Simulation summary

* the aqueous cleavage of the Si-O bond of Si(OSiH3)2(NH2)-OSiH3 (a cluster model of silicon oxynitride) by water (helped by H3PO4), 3 further explicit waters, etchant at 1 mol/L, associative path: ωB97M-V/SMD//B3LYP-D4 (remark: this method missed its lab check) overall free-energy barrier ΔG‡ (25 °C, largest climb from the reactants or any earlier minimum) 30.6 kJ mol⁻¹, common logarithm of the transition-state theory (TST) rate per bond per second in 1 molar etchant at 25 °C 7.4, log_10 of the per-bond second-order Eyring rate constant (M⁻¹ s⁻¹) at 25 °C in the dilute limit 7.4
* reaction Ru(C6H6)(chd)* → Ru(chd)* + C6H6* on Ru(0001) precovered with 7.5 H per nm², 1.59 nm² cell, chd: 1,3-cyclohexadiene: harmonic transition-state theory on RPBE//rev-vdW-DF2 (remark: the path may rise further; only an estimate, as no saddle converged; may be too fast, as any rise to the separated fragments isn't counted; the reactant is unbound in this method, so this means little) 200 °C forward rate constant, log10(k/s⁻¹) 1.0, 300 °C forward rate constant, log10(k/s⁻¹) 3.0, 400 °C forward rate constant, log10(k/s⁻¹) 4.4
* polar orthorhombic ZrO$_{2}$ (space group 29) with cation-site Mg at 3.12% and compensating O vacancies on 1.56% of the O sublattice, (111) film, -2% biaxial strain, Zr$_{31}$MgO$_{63}$ SQS cell, homogeneous polarization switching via the tetragonal phase: HSE06 on r2SCAN+rVV10 geometries calculated band gap E$_{g}$ (at the transition state) 5.29 eV
* scandium trialuminide (Al$_{3}$Sc) [Pm$\bar{3}$m], Fe incorporated on the Al sublattice: r2SCAN (remark: not checked against measurements) relative formation energy of Fe (most stable site = 0) under extreme Al-rich conditions, at which a native defect forms at no energy cost 0.64 eV, relative formation energy of Fe (most stable site = 0) under extreme Sc-rich conditions, at which a native defect forms at no energy cost 0.00 eV, defect formation energy relative to the lowest-energy Fe site, with chemical potentials halfway between their extremes 0.00 eV
* Si in place of one Ir atom 0.8 Å below the Si-terminated IrSi(011) surface, axes b < a < c: RPBE on rescaled rev-vdW-DF2 geometries (remark: the same calculation in rev-vdW-DF2 missed its lab check on pure metals; metastable, as the impurity lies lower away from the site; reference state: a whole plane shifted sideways, so it may depend on the slab's size) energy of segregation from the corresponding site 3.5 Å deep to this site (negative if favorable) -0.28 eV
* gas-phase dissociation Si(iPr)Cl3 → Si(iPr)Cl2 + Cl: r2SCAN-D4//ωB97X-D3(BJ) (remark: not checked against measurements) BDE(0 K) 4.68 eV
* diamond (carbon), Ni substitutional, net magnetization 2 μB (q = 0), 3 μB (q = -1): HSE06 (remark: the spin is unsure) ΔQ in the one-dimensional configuration coordinate diagram (0/-1) 0.84 amu^½ Å, largest shift in atomic position between the relaxed 0 and -1 charge states 0.09 Å
* near-interface trivalent silicon (two Si back bonds, one O back bond), HfO$_{2}$/SiO$_{2}$ bilayer on Si(001), 0.6 Å into the Si from interface 1, the upper (001) face of Si against SiO2, total charge 0, reaction: Si-H + HCl → Si-Cl + H2: RPBE (remark: one path at one site in one model; the products have a lower arrangement; not checked against measurements) E$_{final}$ − [E(isolated neutral passivated site) + E(HCl, gas)] 0.93 eV
* clean Cu(111), reaction C2H5S* → C2H4 + SH* at a full inhibitor layer of ethanethiol (bound by EtSH → C2H5S* + ½ H2; 6.1 per nm²), A = 1.48 nm² per cell: optB88-vdW//r2SCAN+rVV10 (remark: r2SCAN+rVV10 missed its lab check on layers' densities and losses) kinetic barrier 1.63 eV, reaction energy with products adsorbed 0.97 eV, overall reaction energy to the desorbed, non-interacting products 1.30 eV, desorption energy of the gaseous by-product 0.33 eV
* Si(100)-p(2×2) (bare surface, buckled dimers), methylsilane adsorbed, supercell area 1.18 nm², p$_{gas}$ = 10 Pa: transition-state theory on optB88-vdW//r2SCAN+rVV10 (remark: not checked against measurements) log10 of the equilibrium fractional coverage by the intact molecule at 250 °C, ignoring reactions -6.1
* polar orthorhombic (Pca21) ZrO2 with Ti on 9.38% of the cation sites, stress-free, one quasi-random Zr29Ti3O64 cell, uniform polarization reversal through the tetragonal structure: PBEsol (remark: not checked against measurements) activation barrier for ferroelectric switching 34.1 meV per formula unit, end-point energy difference of the switching path (final minus initial) at fixed dopant arrangement 3.8 meV per formula unit, ½ΔP on switching, c-axis component 51.6 μC cm⁻²
* Y/Mo co-substituted Pca2₁ ZrO$_{2}$ (Y on 12.5% of cation sites, Mo on 6.25% of cation sites), fully relaxed, one Zr$_{26}$Y$_{4}$Mo$_{2}$O$_{64}$ special quasirandom structure (SQS), single-domain, x_1 along the long axis and x_3 along P, with P referenced to fluorite: LDA (remark: not checked against measurements) stiffness coefficient C11 343 GPa, stiffness coefficient C22 352 GPa, stiffness coefficient C33 346 GPa, stiffness coefficient C23 121 GPa, stiffness coefficient C13 112 GPa, stiffness coefficient C12 138 GPa
* amorphous Ga-Zn mixed oxide with a molar Ga-to-Zn ratio of 1:2, Zn atom (bonded to 4 O; 3.54 Å from the defect) at interstitial H (charge -1; as H on metal; nearest metals Zn at 1.7 Å, Zn at 1.7 Å, Zn at 2.8 Å, Ga at 2.8 Å and Zn at 3.1 Å): r2SCAN (remark: such values missed their lab check; a learned potential made the glass; usually not the lowest form at this charge) ⁶⁷Zn quadrupole coupling constant (C_Q) -19.7 MHz, η (EFG) 0.42
* reaction Si3H8* → SiH3SiH2* + SiH3* on Si-terminated C54-TiSi2(111) precovered with 10.3 Cl per nm², in-plane cell area 1.36 nm²: r2SCAN+rVV10//rev-vdW-DF2 (remark: the same calculation in rev-vdW-DF2 missed its lab check on clean surfaces' barriers; the layer has a lower arrangement that the search missed; the saddle has no imaginary mode on a rigid slab; the surface itself rearranges; counts from the reactant's rearranged layer; the top may be too high, as its layer is in a higher form than the reactant's; may include a further rebuilding of the surface) transition-state energy referenced to the vapour-phase reactant 2.31 eV
* In$_{9}$Ir$_{2}$Ba [P6/mmm], relaxed using the r2SCAN functional: LAK + Boltzmann transport with a constant mean free path (remark: the same calculation in r2SCAN missed its lab check) Hall carrier density at 295 K from the absolute value of the average Hall coefficient 0.499 ×10²² cm⁻³, Hall mobility per nm of mean free path at 295 K 2.92 cm2/V·s
* non-crystalline In–Ga–Zn oxide with [In]:[Ga]:[Zn] = 2:1:1, In atom (neighbours O at 2.10, 2.18, 2.18, 2.20, 2.29 and 2.39 Å; nearest metal In at 3.20 Å; 5.14 Å from the defect) at an O vacancy (charge +1; the missing O was bonded to 3 In and 1 Zn; nearest metals In at 1.9 Å, Zn at 2.2 Å, In at 2.3 Å, In at 2.4 Å and Ga at 3.3 Å): r2SCAN (remark: not checked against measurements; a learned potential made the glass; this method's Ga and In couplings were 30 to 70% too small in two measured radicals; the isotropic part lacks core polarization; this form is never the stable one in HSE06) ¹¹⁵In isotropic hyperfine coupling constant 59.2 MHz, principal ¹¹⁵In hyperfine coupling constant of least magnitude 58.7 MHz, A$_{mid}$(¹¹⁵In) (hyperfine principal value of intermediate magnitude) 58.7 MHz, principal hyperfine parameter A$_{ii}$ of ¹¹⁵In (largest in magnitude) 60.4 MHz